First-principles data

N substituting for Si near the interface between SiO2 and Si(001), d = 2.9 Å into Si from interface 2, 4 bonded Si neighbours / TASK (remark: one site in one model; shallow levels aren't counted) / stable charge with the Fermi level at the VBM of Si 0.00 e / stable charge with the Fermi level at the CBM of Si -1 e
vacant N site near the junction of Si3N4 with the (001) surface of Si, 3.7 Å from interface 1 on the amorphous Si3N4 side / DFT (r2SCAN) (remark: one site in one model; shallow levels aren't counted) / stable charge with the Fermi level at the VBM of Si 1 e / stable charge with the Fermi level at the CBM of Si -1 e
vacant O site near the junction of Si4O5N2 with the (001) surface of Si, at a depth of 4.7 Å in amorphous Si4O5N2 from interface 1, 2-fold coordinated by Si / hybrid DFT (HSE06) (remark: one site in one model; shallow levels aren't counted; the defect moves or rebonds away from this site; its rebonding leaves an atom further out short of a bond) / stable charge with the Fermi level at the VBM of Si 1 e / stable charge with the Fermi level at the CBM of Si 0.00 e
Si vacancy near the interface in a HfO2/SiO2/Si(001) stack, Si side of interface 1 (upper Si(001) face adjoining SiO2), depth 7.2 Å, site with 4 Si neighbors / HISS (remark: one site in one model; shallow levels aren't counted; a nearby site is lower; a lower state of another sort isn't counted; the defect moves or rebonds away from this site) / stable charge with the Fermi level at the VBM of Si 1 e / stable charge with the Fermi level at the CBM of Si -2 e